Calculated properties

[ωB97M-V/C-PCM//B3LYP-D4] H2O2-mediated Ge–O bond scission in the GeO2 model cluster Ge(OGeH3)2(OH)-OGeH3 in water without cleavage of the etchant's O–O bond, 3 extra explicit H2O, [etchant] = 1 M, associative pathway (remark: this method missed its lab check): Gibbs energy of the reactant complex relative to the separated reactants (25 °C) = 28.8 kJ/mol, Gibbs energy of the first intermediate relative to the separated reactants (adduct, 25 °C) = 63.9 kJ/mol, Gibbs energy of the second intermediate relative to the separated reactants (adduct, 25 °C) = 35.0 kJ/mol, Gibbs energy of the third transition state relative to the separated reactants (Ge-O breaks, 25 °C) = 45.9 kJ/mol, Gibbs energy of the product complex relative to the separated reactants (25 °C) = 38.7 kJ/mol
[LC-ωPBE-D3(BJ)/SMD//B3LYP-D4] Si–Si bond cleavage in the SiGe cluster model Si(OH)3-Si(SiH3)2GeH3 by HF2⁻ in aqueous solution, 3 extra explicit H2O, [etchant] = 1 M, associative pathway (remark: this method missed its lab check): Gibbs energy of the reactant complex relative to the separated reactants (25 °C) = 7.8 kJ/mol, Gibbs energy of the first transition state relative to the separated reactants (Si-F forms and H transfer, 25 °C) = 45.3 kJ/mol, Gibbs energy of the first intermediate relative to the separated reactants (adduct, 25 °C) = 30.2 kJ/mol, Gibbs energy of the second transition state relative to the separated reactants (Si-Si breaks, 25 °C) = 49.3 kJ/mol, Gibbs energy of the second intermediate relative to the separated reactants (with the bond broken and a new group on the center, 25 °C) = 28.9 kJ/mol, Gibbs energy of the third transition state relative to the separated reactants (H transfer, 25 °C) = 35.3 kJ/mol
[r²SCAN-D4/SMD//B3LYP-D4] aqueous cleavage of the Si-O bond of SiF-O at a corner of the prism Si6O9, on the edge between its two triangles, whose other corners bear H (a cluster model of SiO2) by H3PO4, 3 extra explicit H2O, [etchant] = 1 M, associative pathway (remark: this method missed its lab check): Gibbs energy of the reactant complex relative to the separated reactants (25 °C) = 24.6 kJ/mol, Gibbs energy of the first transition state relative to the separated reactants (Si-O forms, 25 °C) = 42.4 kJ/mol, Gibbs energy of the first intermediate relative to the separated reactants (adduct, 25 °C) = 29.5 kJ/mol, Gibbs energy of the second transition state relative to the separated reactants (Si-O forms and H transfer, 25 °C) = 44.8 kJ/mol, Gibbs energy of the second intermediate relative to the separated reactants (adduct, 25 °C) = 41.9 kJ/mol, Gibbs energy of the third intermediate relative to the separated reactants (adduct, 25 °C) = 60.2 kJ/mol
[ωB97M-V/SMD//B3LYP-D4] the aqueous cleavage of the Si-N bond of SiF3-NHCH3 (a cluster model of SiCN) by water (helped by H3PO4), 3 further explicit waters, etchant at 1 mol/L, associative path (remark: this method missed its lab check): Gibbs energy of the reactant complex relative to the separated reactants (25 °C) = 29.7 kJ/mol, Gibbs energy of the first intermediate relative to the separated reactants (adduct, 25 °C) = 6.9 kJ/mol, Gibbs energy of the second transition state relative to the separated reactants (2 H transfers, 25 °C) = 21.9 kJ/mol, Gibbs energy of the second intermediate relative to the separated reactants (adduct, 25 °C) = -48.6 kJ/mol, Gibbs energy of the third transition state relative to the separated reactants (Si-O forms, 25 °C) = -29.7 kJ/mol, Gibbs energy of the third intermediate relative to the separated reactants (adduct, 25 °C) = -67.3 kJ/mol
[LC-ωPBE-D3(BJ)/SMD//B3LYP-D4] Si-N bond-breaking reaction in wet etching of silicon nitride (modeled as a Si(NHSiH3)F2-NHSiH3 cluster) by aqueous HF2⁻ with NH4⁺, extra explicit H2O: 3, etchant: 1 mol/L, preassociated, mechanism: associative (remark: this method missed its lab check): Gibbs energy of the reactant complex relative to the separated reactants (25 °C) = 25.5 kJ/mol, Gibbs energy of the first transition state relative to the separated reactants (Si-F forms, 25 °C) = 37.8 kJ/mol, Gibbs energy of the first intermediate relative to the separated reactants (adduct, 25 °C) = 2.4 kJ/mol, Gibbs energy of the second transition state relative to the separated reactants (2 H transfers, 25 °C) = 19.0 kJ/mol, Gibbs energy of the second intermediate relative to the separated reactants (adduct, 25 °C) = -0.6 kJ/mol, Gibbs energy of the third transition state relative to the separated reactants (Si-F forms, 25 °C) = 17.6 kJ/mol
[PBE0-D3(BJ)/SMD//B3LYP-D4] rupture of the silicon–silicon bond in a SiH(SiH3)2-SiH3 cluster representing silicon by HF together with acetic acid in aqueous medium, extra explicit H2O: 3, etchant: 1 mol/L, preassociated, mechanism: associative (remark: this method missed its lab check): Gibbs energy of the reactant complex relative to the separated reactants (25 °C) = 22.7 kJ/mol
[PBE0-D3(BJ)/SMD//B3LYP-D4] Ti-O bond breaking by HF2⁻(aq) in TiO2 modeled as a Ti(OH)3-OTi(OH)3 cluster, 1 M etchant, 2 more waters treated explicitly, bond from the metal to the incoming group forms first (remark: this method missed its lab check; includes the metal's uptake of water; the metal may hold too few waters; forms with a further bridge, which can be much lower, were left out): Gibbs energy of the reactant complex relative to the separated reactants (25 °C) = 8.1 kJ/mol, Gibbs energy of the first transition state relative to the separated reactants (Ti-F forms and H transfer, 25 °C) = 16.2 kJ/mol, Gibbs energy of the first intermediate relative to the separated reactants (with the bond whole and a new group other than water on the metal, 25 °C) = -27.9 kJ/mol, Gibbs energy of the second transition state relative to the separated reactants (Ti-F forms, 25 °C) = 15.9 kJ/mol, Gibbs energy of the second intermediate relative to the separated reactants (with the bond whole and a new group other than water on the metal, 25 °C) = -30.0 kJ/mol, Gibbs energy of the third transition state relative to the separated reactants (Ti-O breaks, 25 °C) = 16.5 kJ/mol
[ωB97M-V/SMD//B3LYP-D4] the aqueous cleavage of the Ge-Ge bond of GeH2(GeH3)-GeH3 (a cluster model of germanium) by water, 6 further explicit waters, in pure water, direct path with no adduct (remark: this method missed its lab check): Gibbs energy of the reactant complex relative to the separated reactants (25 °C) = 18.6 kJ/mol, Gibbs energy of the intermediate relative to the separated reactants (with the bond broken and a new group on the center, 25 °C) = 158.6 kJ/mol, Gibbs energy of the product complex relative to the separated reactants (25 °C) = 39.3 kJ/mol
[ωB97M-V/C-PCM//B3LYP-D4] HF(aq) cleavage of Si-O in Si(C6H5)(OH)2-OSiH3, a model cluster for a low-k film or a monolayer of silane, 3 extra explicit H2O, [etchant] = 1 M, associative pathway (remark: this method missed its lab check): Gibbs energy of the reactant complex relative to the separated reactants (25 °C) = 15.3 kJ/mol, Gibbs energy of the first transition state relative to the separated reactants (Si-F forms, 25 °C) = 62.2 kJ/mol, Gibbs energy of the first intermediate relative to the separated reactants (adduct, 25 °C) = 52.6 kJ/mol, Gibbs energy of the second intermediate relative to the separated reactants (adduct, 25 °C) = 38.9 kJ/mol, Gibbs energy of the third transition state relative to the separated reactants (Si-O breaks, 25 °C) = 38.7 kJ/mol, Gibbs energy of the product complex relative to the separated reactants (25 °C) = 7.7 kJ/mol
[PBE0-D3(BJ)/SMD//B3LYP-D4] aqueous cleavage of the Al-N bond of Al(OH)2(H2O)-NHAl(OH)2(H2O) (a cluster model of AlN) by NH2OH (by its O), 1 M etchant, 3 more waters treated explicitly, bond from the metal to the incoming group forms first (remark: this method missed its lab check; includes the metal's uptake of water; the metal may hold too few waters; forms with a further bridge, which can be much lower, were left out): Gibbs energy of the reactant complex relative to the separated reactants (25 °C) = -29.8 kJ/mol, Gibbs energy of the first transition state relative to the separated reactants (Al-O forms, 25 °C) = 19.4 kJ/mol
[DLPNO-CCSD(T)/CBS//B3LYP-D4 plus ωB97M-V/SMD solvation] splitting of the silicon model compound Si(SiH3)(OH)2-SiH3 at the Si-Si bond by HF in water, 4 extra explicit H2O, [etchant] = 1 M, associative pathway (remark: this method missed its lab check): Gibbs energy of the reactant complex relative to the separated reactants (25 °C) = 23.8 kJ/mol, Gibbs energy of the first transition state relative to the separated reactants (Si-F forms, 25 °C) = 72.0 kJ/mol, Gibbs energy of the intermediate relative to the separated reactants (adduct, 25 °C) = 53.2 kJ/mol, Gibbs energy of the second transition state relative to the separated reactants (Si-Si breaks and 2 H transfers, 25 °C) = 80.8 kJ/mol, Gibbs energy of the product complex relative to the separated reactants (25 °C) = -108.7 kJ/mol
[PBE0-D3(BJ)/SMD//B3LYP-D4] aqueous cleavage of the Si-Ge bond of SiH2-Ge on an edge of a ten-atom cage cut from silicon and capped with H, as on a (100) face, with Si elsewhere (a cluster model of SiGe) by HF2⁻, 3 extra explicit H2O, [etchant] = 1 M, associative pathway (remark: this method missed its lab check): Gibbs energy of the reactant complex relative to the separated reactants (25 °C) = 27.4 kJ/mol, Gibbs energy of the first transition state relative to the separated reactants (Si-F forms, 25 °C) = 63.2 kJ/mol, Gibbs energy of the first intermediate relative to the separated reactants (adduct, 25 °C) = 51.3 kJ/mol, Gibbs energy of the second intermediate relative to the separated reactants (with the bond broken and a new group on the center, 25 °C) = 65.3 kJ/mol, Gibbs energy of the third transition state relative to the separated reactants (H transfer, 25 °C) = 69.9 kJ/mol, Gibbs energy of the product complex relative to the separated reactants (25 °C) = -3.9 kJ/mol
[LC-ωPBE-D3(BJ)/SMD//B3LYP-D4] the aqueous cleavage of the Si-Si bond of Si(OH)3-SiF3 (a cluster model of silicon) by OH⁻, 3 further explicit waters, etchant at 1 mol/L, associative path (remark: this method missed its lab check): Gibbs energy of the reactant complex relative to the separated reactants (25 °C) = -27.7 kJ/mol, Gibbs energy of the first transition state relative to the separated reactants (Si-O forms and 2 H transfers, 25 °C) = 27.7 kJ/mol, Gibbs energy of the first intermediate relative to the separated reactants (adduct, 25 °C) = -25.5 kJ/mol, Gibbs energy of the second transition state relative to the separated reactants (Si-Si breaks, 25 °C) = -2.0 kJ/mol, Gibbs energy of the second intermediate relative to the separated reactants (with the bond broken and a new group on the center, 25 °C) = -47.7 kJ/mol, Gibbs energy of the third intermediate relative to the separated reactants (with the bond broken and a new group on the center, 25 °C) = 14.4 kJ/mol
[r²SCAN-D4/SMD//B3LYP-D4] aqueous cleavage of the Si-O bond of Si(CH=CH2)(CH3)2-OSiH3 (a cluster model of a silylated oxide or low-k film) by HF with H3O⁺, microsolvated by 3 additional H2O, c(preassociated etchant) = 1 mol/L, direct path without an adduct (remark: this method missed its lab check): Gibbs energy of the reactant complex relative to the separated reactants (25 °C) = 26.5 kJ/mol, Gibbs energy of the transition state relative to the separated reactants (Si-F forms, Si-O breaks and 3 H transfers, 25 °C) = 83.7 kJ/mol, Gibbs energy of the product complex relative to the separated reactants (25 °C) = 15.0 kJ/mol
[r²SCAN-D4/SMD//B3LYP-D4] the aqueous cleavage of the Ti-O bond of Ti(OH)3-OTi(OH)3 (a cluster model of TiO2) by OH⁻, 4 further explicit waters, etchant at 1 mol/L, hydrolysis (remark: this method missed its lab check; includes the metal's uptake of water; the metal may hold too few waters; forms with a further bridge, which can be much lower, were left out): Gibbs energy of the reactant complex relative to the separated reactants (25 °C) = -52.1 kJ/mol, Gibbs energy of the transition state relative to the separated reactants (Ti-O breaks, 25 °C) = -10.4 kJ/mol, Gibbs energy of the product complex relative to the separated reactants (25 °C) = -24.1 kJ/mol
[DLPNO-CCSD(T)/CBS//B3LYP-D4 plus ωB97M-V/SMD solvation] reaction of the F⁻ ion with Si(SiH3)3-H (a cluster model of Si) in water that breaks the Si-H bond, 4 extra explicit H2O, [etchant] = 1 M, associative pathway (remark: this method missed its lab check): Gibbs energy of the reactant complex relative to the separated reactants (25 °C) = 31.5 kJ/mol, Gibbs energy of the first transition state relative to the separated reactants (Si-F forms, 25 °C) = 69.8 kJ/mol, Gibbs energy of the intermediate relative to the separated reactants (adduct, 25 °C) = 64.4 kJ/mol, Gibbs energy of the second transition state relative to the separated reactants (Si-H breaks and H transfer, 25 °C) = 131.4 kJ/mol, Gibbs energy of the product complex relative to the separated reactants (25 °C) = 14.0 kJ/mol